Within hybrid DFT (HSE06), Ga on Sn's site next to Ga on Sn's site in rutile SnO2 [P42/mnm] (in its lowest form at each charge) (remark: the supercell may bias an open shell's anisotropy; not checked against measurements) is found to have a minimum principal component of the elastic dipole tensor, charge state -1, Fermi level at the valence band maximum (positive for expansion) of -14.5 eV, an intermediate principal double-force moment of the defect (elastic dipole, positive = expansive), charge -1, Fermi level at the top of the valence band of -13.1 eV and a maximum eigenvalue of the elastic dipole tensor P$_{ij}$ for q = -1 and E$_F$ = E$_{VBM}$ (positive = expansive) of -2.9 eV.
Within DD-r2SCAN, the $\mathrm{Zn_{Ga}}$–$\mathrm{H_{i}}$ pair in GaN (gallium mononitride) (energetically preferred configuration in each charge state) (remark: not checked against measurements) is found to have a minimum principal component of the elastic dipole tensor for q = 0 (positive = expansive) of 7.5 eV, an intermediate principal elastic dipole component, charge 0 (sign convention: positive = expansive) of 7.5 eV and a P$_1$ in the 0 charge state (elastic dipole principal values ordered P$_1$ ≥ P$_2$ ≥ P$_3$, positive for dilatation of the crystal) of 11.5 eV.
Within DD-r2SCAN, the $\mathrm{Mg_{Sc}}$–$\mathrm{Mg_{Sc}}$ pair in C-type scandium sesquioxide (energetically preferred configuration in each charge state) (remark: not checked against measurements) is found to have a minimum principal component of the elastic dipole tensor for q = 0 (positive = expansive) of -10.2 eV, an intermediate principal elastic dipole component, charge 0 (sign convention: positive = expansive) of -1.7 eV and a P$_1$ in the 0 charge state (elastic dipole principal values ordered P$_1$ ≥ P$_2$ ≥ P$_3$, positive for dilatation of the crystal) of 2.6 eV.
Within hybrid DFT (HSE06), the $\mathrm{F_{O}}$–$\mathrm{Sr_{La}}$ pair in rhombohedral lanthanum aluminium oxide (energetically preferred configuration in each charge state) (remark: rough, as the host's stress is far from linear; the supercell may bias an open shell's anisotropy; depends on the cell's size; not checked against measurements) is found to have a minimum principal component of the elastic dipole tensor, charge state +1, Fermi level at the valence band maximum (positive for expansion) of -10.9 eV, an intermediate principal double-force moment of the defect (elastic dipole, positive = expansive), charge +1, Fermi level at the top of the valence band of 0.5 eV and a maximum eigenvalue of the elastic dipole tensor P$_{ij}$ for q = +1 and E$_F$ = E$_{VBM}$ (positive = expansive) of 16.5 eV.
$\mathrm{O_{Sb}}$ in GaSb (gallium(III) antimonide) (energetically preferred configuration in each charge state) was studied in hybrid DFT (HSE06) (remark: not checked against measurements), where its minimum principal component of the elastic dipole tensor, charge state +1, Fermi level at the valence band maximum (positive for expansion) equals -11.8 eV, its intermediate principal double-force moment of the defect (elastic dipole, positive = expansive), charge +1, Fermi level at the top of the valence band equals -11.8 eV and its maximum eigenvalue of the elastic dipole tensor P$_{ij}$ for q = +1 and E$_F$ = E$_{VBM}$ (positive = expansive) equals 1.4 eV.
The $\mathrm{C_{Si}}$–$\mathrm{Zn_{Si}}$ pair in Si (elemental silicon) (energetically preferred configuration in each charge state) was studied in hybrid DFT (HSE06), where its minimum principal component of the elastic dipole tensor, charge state -2, Fermi level at the valence band maximum (positive for expansion) equals -14.5 eV, its intermediate principal double-force moment of the defect (elastic dipole, positive = expansive), charge -2, Fermi level at the top of the valence band equals -14.5 eV and its maximum eigenvalue of the elastic dipole tensor P$_{ij}$ for q = -2 and E$_F$ = E$_{VBM}$ (positive = expansive) equals -12.1 eV.
The $\mathrm{As_{Ge}}$–$\mathrm{As_{Ge}}$ pair in argutite (germanium(IV) oxide) (energetically preferred configuration in each charge state) was studied in hybrid DFT (HSE06) (remark: the pair may not be bound; not checked against measurements), where its minimum principal component of the elastic dipole tensor, charge state +2, Fermi level at the valence band maximum (positive for expansion) equals -4.4 eV, its intermediate principal double-force moment of the defect (elastic dipole, positive = expansive), charge +2, Fermi level at the top of the valence band equals -0.8 eV and its maximum eigenvalue of the elastic dipole tensor P$_{ij}$ for q = +2 and E$_F$ = E$_{VBM}$ (positive = expansive) equals 0.0 eV.
Within hybrid DFT (HSE06), Al on Y's site next to Zr on Y's site in cubic Y2O3 [Ia-3] (in its lowest form at each charge) (remark: not checked against measurements) is found to have a minimum principal component of the elastic dipole tensor, charge state +1, Fermi level at the valence band maximum (positive for expansion) of -24.1 eV, an intermediate principal double-force moment of the defect (elastic dipole, positive = expansive), charge +1, Fermi level at the top of the valence band of -11.5 eV and a maximum eigenvalue of the elastic dipole tensor P$_{ij}$ for q = +1 and E$_F$ = E$_{VBM}$ (positive = expansive) of -7.4 eV.
Within DFT (r2SCAN), As on Si's site next to Sn on Si's site in α-quartz SiO2 [P3221] (in its lowest form at each charge) (remark: not checked against measurements) is found to have a minimum principal component of the elastic dipole tensor, charge state +1, Fermi level at the valence band maximum (positive for expansion) of -2.6 eV, an intermediate principal double-force moment of the defect (elastic dipole, positive = expansive), charge +1, Fermi level at the top of the valence band of 3.1 eV and a maximum eigenvalue of the elastic dipole tensor P$_{ij}$ for q = +1 and E$_F$ = E$_{VBM}$ (positive = expansive) of 5.2 eV.
The $\mathrm{N_{P}}$–$\mathrm{V_{Ga}}$ pair in GaP (gallium monophosphide) (energetically preferred configuration in each charge state) was studied in hybrid DFT (HSE06) (remark: not checked against measurements), where its minimum principal component of the elastic dipole tensor, charge state -1, Fermi level at the valence band maximum (positive for expansion) equals -17.0 eV, its intermediate principal double-force moment of the defect (elastic dipole, positive = expansive), charge -1, Fermi level at the top of the valence band equals -17.0 eV and its maximum eigenvalue of the elastic dipole tensor P$_{ij}$ for q = -1 and E$_F$ = E$_{VBM}$ (positive = expansive) equals -2.6 eV.
$\mathrm{V_{Te}}$ in CdTe (cadmium(II) telluride) (energetically preferred configuration in each charge state) was studied in DFT (r2SCAN) (remark: not checked against measurements), where its minimum principal component of the elastic dipole tensor for q = 0 (positive = expansive) equals -9.8 eV, its intermediate principal elastic dipole component, charge 0 (sign convention: positive = expansive) equals -4.9 eV and its P$_1$ in the 0 charge state (elastic dipole principal values ordered P$_1$ ≥ P$_2$ ≥ P$_3$, positive for dilatation of the crystal) equals -4.0 eV.
The $\mathrm{Si_{Ga}}$–$\mathrm{V_{Ga}}$ pair in GaAs (gallium monoarsenide) (energetically preferred configuration in each charge state) was studied in DFT (r2SCAN) (remark: the spin is unsure), where its minimum principal component of the elastic dipole tensor for q = 0 (positive = expansive) equals -10.1 eV, its intermediate principal elastic dipole component, charge 0 (sign convention: positive = expansive) equals -9.8 eV and its P$_1$ in the 0 charge state (elastic dipole principal values ordered P$_1$ ≥ P$_2$ ≥ P$_3$, positive for dilatation of the crystal) equals -3.1 eV.
Within DFT (r2SCAN), N on O's site next to O on N's site in Si2N2O [Cmc21] (in its lowest form at each charge) (remark: not checked against measurements) is found to have a minimum principal component of the elastic dipole tensor for q = 0 (positive = expansive) of -2.9 eV, an intermediate principal elastic dipole component, charge 0 (sign convention: positive = expansive) of -2.5 eV and a P$_1$ in the 0 charge state (elastic dipole principal values ordered P$_1$ ≥ P$_2$ ≥ P$_3$, positive for dilatation of the crystal) of 6.0 eV.
Within DFT (r2SCAN), the $\mathrm{La_{Al}}$–$\mathrm{V_{O}}$ pair in α-aluminum(III) oxide [R-3c, #167] (energetically preferred configuration in each charge state) (remark: not checked against measurements) is found to have a minimum principal component of the elastic dipole tensor, charge state +2, Fermi level at the valence band maximum (positive for expansion) of 13.2 eV, an intermediate principal double-force moment of the defect (elastic dipole, positive = expansive), charge +2, Fermi level at the top of the valence band of 18.6 eV and a maximum eigenvalue of the elastic dipole tensor P$_{ij}$ for q = +2 and E$_F$ = E$_{VBM}$ (positive = expansive) of 42.2 eV.
The $\mathrm{Zr_{Al}}$–$\mathrm{N_{i}}$ pair in AlN (aluminium nitride) (energetically preferred configuration in each charge state) was studied in DFT (r2SCAN) (remark: not checked against measurements), where its minimum principal component of the elastic dipole tensor, charge state +1, Fermi level at the valence band maximum (positive for expansion) equals 20.4 eV, its intermediate principal double-force moment of the defect (elastic dipole, positive = expansive), charge +1, Fermi level at the top of the valence band equals 22.0 eV and its maximum eigenvalue of the elastic dipole tensor P$_{ij}$ for q = +1 and E$_F$ = E$_{VBM}$ (positive = expansive) equals 31.7 eV.
Within DD-r2SCAN, $\mathrm{Cr_{B}}$ in zinc blende boron monoarsenide (energetically preferred configuration in each charge state) (remark: not checked against measurements) is found to have a minimum principal component of the elastic dipole tensor, charge state -1, Fermi level at the valence band maximum (positive for expansion) of 7.7 eV, an intermediate principal double-force moment of the defect (elastic dipole, positive = expansive), charge -1, Fermi level at the top of the valence band of 19.1 eV and a maximum eigenvalue of the elastic dipole tensor P$_{ij}$ for q = -1 and E$_F$ = E$_{VBM}$ (positive = expansive) of 19.1 eV.